Computed values

| Compound | Space group | System | Method | Remark | Result |
|---|---|---|---|---|---|
| α-cristobalite SiO2(101) with 4.9 single silanols per nm² | - | band of the rock of CH3 bonded to N (mixed with the bend of CH bonded to two C and Hf; the 3rd highest in wavenumber of 3 such; 4 modes per cell) at the reacting site after the step O-H* + HfCp(NMe2)3 → O-Hf(C5H5)(NMe2)2* + HNMe2, 1.6 nm² cell | DFT-PBEsol | not checked against measurements; the product may have lower forms; rough, from few k-points | IR intensity per cell summed over both in-plane directions 15 km/mol |
| InP (indium phosphide) | - | complex of a germanium atom occupying an indium lattice site and a vacancy on the indium sublattice, most stable configuration on the diffusion path | DFT-r2SCAN | this method missed its lab check | defect relaxation volume in charge state -2 at E$_{F}$ = E$_{VBM}$ -32.7 Å^3; relaxation volume (charge state -2, electron reservoir at the CBM) -60.0 Å^3 |
| free pair of neutral lead and bismuth atoms | - | lowest-energy state found, with respect to the isolated atoms | scalar-relativistic PBE0 | not checked against measurements; lacks spin-orbit coupling, which matters here | interaction energy at a separation of 2 Å 4.637 eV; interaction energy at a separation of 2.2 Å 0.508 eV; interaction energy at a separation of 2.4 Å -1.164 eV; interaction energy at a separation of 2.6 Å -1.918 eV |
| amorphous oxide with a metal composition of In:Ga:Zn = 2:1:1 | - | O atom (bonded to 1 In, 1 Ga and 2 Zn at 1.92 to 2.26 Å), defect-free, melt-quenched sample 3 | LAK on r2SCAN geometries | such values missed their lab check; a learned potential made the glass | ¹⁷O quadrupolar coupling constant C_Q 2.87 MHz |
| Mo(110)-(2×1) with 0.5 ML of O in threefold hollow sites | - | C atom (in C6H6, which has no bond to the surface; bonded to H and 2 C; one of 6 alike) of reacted (benzene)(1,3-cyclohexadiene)ruthenium (split into C6H8Ru (on Mo and O) and C6H6 (with no bond to the surface)), surface coverage 0.89 nm⁻² | r2SCAN on r2SCAN+rVV10 geometries | other products may be lower; a charge-transfer final state, so the main line may lie higher | Bader charge on core-ionised C, counting the hole's positive charge -1.28 e; screening electrons gained by the adsorbate with the core hole (Bader count, which overstates charge transfer) 0.61 |
| gaseous MoCl(PMe3)2⁺ | - | quintet, cation of: chlorobis(trimethylphosphine)molybdenum | ωB97X-D3(BJ) | - | interatomic distance d(Mo-Cl) 2.296 Å; shortest Mo–P bond length (central atom to ligand) 2.442 Å; maximum Mo–P distance (central atom to ligand) 2.522 Å; smallest Cl–Mo–P bond angle 103 °; largest angle subtended at Mo by Cl and P 161 °; P–Mo–P angle 96 ° |
| Co in place of Zn at the 180° domain wall on (21-30) in wurtzite ZnO | - | an IDB* with a kink every 2½ cells, whose step moves those kinks, charge 0, one defect per 89 Å² of wall | LDA on r2SCAN+rVV10 geometries | not checked against measurements; one structure has almost no gap | activation energy of the single wall step that crosses the defect, taken in the easier direction 0.550 eV; ΔE‡ of the domain-wall step through the defect, harder direction 0.552 eV; overall energy barrier for the domain wall to pass the defect, easier direction 0.561 eV; ΔE$_{barrier}$ for the DW to pass the defect, overall, harder direction 0.562 eV |
| gas-phase dissociative electron attachment e⁻ + AlH(nPr) → AlH + nPr⁻ | - | - | ωB97M-V//ωB97X-D3(BJ) | not checked against measurements | thermodynamic threshold energy at 0 K 1.69 eV |
| CCN/Al$_{3}$Sc(111) with mixed Al/Sc termination | - | - | r2SCAN+rVV10//rev-vdW-DF2 | the same calculation in rev-vdW-DF2 missed its lab check | formation energy taking CH$_{4}$(g), NH$_{3}$(g) and H$_{2}$(g) as reference states 3.63 eV |
| an interstitial O2 molecule in amorphous In-Zn oxide (In:Zn = 1:5) | - | charge -1, as a superoxide ion, with O bonded to Zn at 2.04 Å, Zn at 2.27 Å, and O bonded to Zn at 2.16 Å, Zn at 2.42 Å | DFT-r2SCAN | a learned potential made the glass | distance between the two bonded oxygen atoms 1.330 Å; largest harmonic vibrational wavenumber with only the defect atoms free to move 1138 cm^-1; average net Bader charge on that O -0.42 e |
| trigonal lithium niobate | - | ruthenium in an interstitial position | DD-RSH-CAM | a lower state may be missing; less sure for a partly filled d or f shell; an unsure finite-size correction; the carriers may be the host's own; a charge may not be stable; this method missed its lab check | (6+/5+) charge transition level above the VBM 0.97 eV; (6+/5+) charge transition level below the CBM 5.32 eV |
| reaction CN* → C* + N* on Si-terminated C54-TiSi2(111) | - | - | r2SCAN+rVV10//rev-vdW-DF2 | not checked against measurements; the surface itself rearranges | reaction energy relative to isolated adsorbed species, without coadsorbate interactions -1.33 eV |
| amorphous oxide with a metal composition of In:Ga:Zn = 10:1:1 | - | O atom (bonded to 4 In; 3.42 Å from the defect) at interstitial H (charge -1; as H on metal; nearest metals In at 1.8 Å, In at 2.0 Å, Ga at 3.2 Å, In at 3.3 Å and Zn at 3.5 Å) | DFT-r2SCAN | such values missed their lab check; a learned potential made the glass; usually not the lowest form at this charge | ¹⁷O quadrupolar coupling constant C_Q 2.80 MHz; asymmetry parameter η of the electric field gradient tensor 0.67 |
| bare Rh(111) | - | O atom (in C4O4W; bonded to C, and to Rh of the surface) of reacted W(CO)6 (split into C4O4W (on Rh) and 2 × CO (on Rh)), coverage 1.01 per nm² | r2SCAN ΔSCF on r2SCAN+rVV10 geometries | its lab check passed, but had no case like this; other products may be lower | E$_{B}$(O 1s) (E$_{F}$ = 0, calibrated to one experimental line) 531.10 eV |
| aqueous cleavage of the B-O bond of [B(OH)2F-OSiH3]⁻ (a cluster model of borosilicate glass) by water (helped by H3PO4) | - | 3 additional explicit water molecules, 1 M etchant, dissociative pathway | r2SCAN-D4/SMD//B3LYP-D4 | this method missed its lab check; the change with temperature is unreliable | log10 of the per-bond transition state theory rate in s⁻¹ at 80 °C in 1 M etchant 8.7; log10 of the per-bond transition state theory rate in s⁻¹ at 160 °C in 1 M etchant 7.8 |
| amorphous oxide with a metal composition of In:Ga:Zn = 2:1:2 | - | O atom (bonded to 1 In and 3 Zn; 3.88 Å from the defect) at interstitial H (charge -1; as a hydroxyl; nearest metals Ga at 2.4 Å, Zn at 2.4 Å, Zn at 2.6 Å, Zn at 2.7 Å and Zn at 2.9 Å) | DFT-r2SCAN | not checked against measurements; a learned potential made the glass; metals trap two of the electrons, and in HSE06 such forms are almost never as stable as charge +1; includes a lasting rearrangement of the glass; without the cell's charged background, about 0.2 eV higher per unit of positive charge; with the core hole its sign may differ | initial-state chemical shift of the O 1s binding energy from its mean in the defect-free film -0.46 eV; defect-induced initial-state shift in the O 1s binding energy of the same atom -0.36 eV |
| 3C-SiC | F-43m | Nb on Si's site, with the pure elements as reservoirs | rev-vdW-DF2 with HSE06 band edges | not checked against measurements | formation energy for E$_{F}$ in the middle of the band gap 2.45 eV; favoured charge state with the Fermi energy at the middle of the band gap 1 e |
| splitting of surface-bound C$_{2}$H$_{5}$ into surface-bound CH$_{3}$CH and one hydrogen adatom on the molybdenum/silicon-terminated (110) face of tetragonal MoSi$_{2}$ | - | - | harmonic transition-state theory on RPBE//rev-vdW-DF2 | - | log10(k$_{f}$/s⁻¹) at 200 °C 8.0; log10(k$_{f}$/s⁻¹) at 300 °C 8.9; log10(k$_{f}$/s⁻¹) at 400 °C 9.5; log10 of the site-normalized backward rate constant in s⁻¹ at unit coverages, 300 °C 7.9 |
| amorphous TiO$_{2}$ film surface with an areal OH density of 4.1/nm² | - | reaction C4H10O3P* + H2O → BuPO3H2 + OH* at a full inhibitor layer of butylphosphonic acid (bound by BuPO3H2 + OH* → PC4H10O3* + H2O; 3.4 per nm²), surface cell area 1.46 nm² | r2SCAN+rVV10 | this method missed its lab check on layers' densities and losses; an unconfirmed saddle; one patch of a glass that a learned potential made; the products lie above the transition state; the saddle covers only an earlier part of the step; the saddle covers only part of the step; the top comes before the co-reactant splits | activation barrier relative to the adsorbed state 0.69 eV; transition-state energy relative to the separated reactants 0.01 eV |
| polar orthorhombic (Pca21) ZrO$_{2}$ with Y on 12.5% of the cation sites and compensating vacancies on 3.12% of the O sites | - | (111) film, 0% biaxial strain, one Zr$_{28}$Y$_{4}$O$_{62}$ SQS | r2SCAN+rVV10 | a more distorted form of the stress-free polar phase is lower | mean atomic charge of Y from Bader analysis 2.26 e; mean atomic charge of Zr from Bader analysis 2.68 e; mean atomic charge of O from Bader analysis -1.36 e |
| gallium-doped wurtzite Al$_{0.75}$Sc$_{0.25}$N (16.7% of cation sites) | - | (0001) film, -3% biaxial strain, one Al$_{28}$Sc$_{12}$Ga$_{8}$N$_{48}$ SQS | r2SCAN+rVV10 | this method missed its lab check | high-frequency dielectric constant perpendicular to the c axis 4.94; out-of-plane optical dielectric constant (parallel to c) 5.16 |
| bare (0001)-oriented ruthenium surface | - | Si atom (in BrSi; bonded to Br, and to 3 Ru of the surface) of reacted SiBr4 (split into BrSi (on Ru) and 3 × Br (on Ru)), surface coverage 0.99 nm⁻² | r2SCAN on r2SCAN+rVV10 geometries | other products may be lower | Bader effective charge of silicon in the ground state 1.11 e; Bader charge on core-ionised Si, counting the hole's positive charge 0.14 e; screening electrons gained by the adsorbate with the core hole (Bader count, which overstates charge transfer) 1.65 |
| the gas-phase reaction La(SH)3 → La(SH)2 + SH | - | - | ωB97M-V//PBE0-D3(BJ) | not checked against measurements | ΔH$_{diss}$(298 K) of the bond 401.7 kJ/mol; G(products) − G(reactants) at 298 K and 1 bar 354 kJ/mol; G(products) − G(reactants) at 500 K and 1 bar 321 kJ/mol; G(products) − G(reactants) at 700 K and 1 bar 288 kJ/mol |
| reaction Rh(CH2CHCH2)3(g) + 5/2 SiH2Cl2(g) → RhSi(s) + 3 CH3CHCH2(g) + 3/2 SiCl2(g) + 2 HCl(g) | - | - | ωB97M-V with measured sublimation enthalpies and rev-vdW-DF2's formation energy of the solid | this method missed its lab check | heat of reaction at 298 K (ΔH) -0.52 eV |
| indium gallium oxide (amorphous, 2 In per 1 Ga) | - | O atom (bonded to 2 In and 1 Ga; 3.82 Å from the defect) at an O vacancy (charge 0; the missing O was bonded to 1 In and 2 Ga; nearest metals In at 1.7 Å, Ga at 1.8 Å, Ga at 2.5 Å, Ga at 3.3 Å and In at 3.4 Å) | DFT-r2SCAN | such values missed their lab check; a learned potential made the glass; includes a lasting rearrangement of the glass | ¹⁷O quadrupolar coupling constant C_Q 5.57 MHz; asymmetry parameter η of the electric field gradient tensor 0.21 |
| (0001)-oriented β-Si$_{3}$N$_{4}$ with surface concentrations of 6.0 × 10¹⁴ NH$_{2}$/cm² and 6.0 × 10¹⁴ NH/cm² | - | Al atom (in C2H6Al; bonded to 2 C, and to 3 N of the surface) of the adsorbed product of the step N-H* + AlMe3 → N-AlMe2* + CH4, surface coverage 0.67 nm⁻² | PBEsol ΔSCF on r2SCAN+rVV10 geometries | not checked against measurements; the product may have lower forms | E$_{B}$(Al 2p3/2) − E$_{B}$(Al 2p3/2, Al bonded to 3 C in gaseous AlMe3) -2.77 eV |
| Ge (germanium) | - | complex of hydrogen in an interstitial position and hydrogen in an interstitial position, at the experimental lattice parameters, charge state 0 | DFT-r2SCAN | - | average Bader charge of 4 Ge atoms 2.5 Å from the defect center 0.03 e; average Bader charge of 3 Ge atoms 2.8 Å from the defect center 0.01 e; average Bader charge of 3 Ge atoms 2.9 Å from the defect center 0.01 e; average Bader charge of 4 Ge atoms 4.7 Å from the defect center 0.00 e; average Bader charge of 4 Ge atoms 4.9 Å from the defect center -0.01 e |
| gadolinium-doped wurtzite AlN (16.7% of cation sites) | - | (0001) film, -1% biaxial strain, one Al$_{40}$Gd$_{8}$N$_{48}$ SQS | DFT-r2SCAN | the same calculation in r2SCAN+rVV10 missed its lab check | thickness coupling coefficient kt² 5.4 % |
| reaction [Ge(OH)$_{6}$]²⁻ + C$_{6}$H$_{8}$O$_{7}$ ⇌ [Ge(C$_{6}$H$_{4}$O$_{7}$)(OH)$_{2}$(H$_{2}$O)]²⁻ + 3 H$_{2}$O in aqueous solution | - | ligand, in any protonation state: citrate | ωB97M-V/SMD//B3LYP-D4 with no outer waters | not checked against measurements, and ωB97M-V/SMD's mean absolute error on binding constants is 8.1 log units | logarithm of the equilibrium constant (log_10 K) at 25 °C 26.7; standard Gibbs free energy change for the reaction at 25 °C -152.2 kJ/mol |
| amorphous Ta2O5 with 4.7 OH per nm² | - | reaction [C6H6N]* + MoO2Cl2 → Cl* + [C6H6N]MoO2Cl at a full inhibitor layer of aniline (bound by aniline + OH* → C6H6N* + H2O; 3.9 per nm²), less one molecule per cell,, 1.27 nm² cell, gas at 10 Pa | transition-state theory on optB88-vdW//r2SCAN+rVV10 | not checked against measurements; in the adsorbed product the ligand only bridges to the surface; one patch of a glass that a learned potential made; the slab has a lower form; with estimated vibrations | base-10 logarithm of the per-site net rate in s⁻¹ at 250 °C, assuming no competing reactions -1.0; base-10 logarithm of the per-site net rate in s⁻¹ at 400 °C, assuming no competing reactions -1.0; base-10 logarithm of the per-site net rate in s⁻¹ at 550 °C, assuming no competing reactions -1.0 |
| gaseous CHI | - | name: iodomethylene | ωB97M-V//ωB97X-D3(BJ) | a ground state's spin is unsure | S–T gap E$_{triplet}$ − E$_{singlet}$ (without ZPVE) 0.13 eV |
| Si (silicon) | - | substitutional platinum atom, +1 charge state with 1 unpaired e⁻ | DFT-HSE06 | rough, as its electronic state depends on the k-points | separation between the platinum atom and each of its 3 nearest silicon atoms 2.36 Å; radial force constant k$_{r}$ between Pt and each of its 3 nearest Si neighbours 7.2 eV/Å²; Pt–Si distance (4th nearest Si atom) 2.37 Å; k$_{stretch}$(Pt–Si) for the 4th nearest Si 7.7 eV/Å² |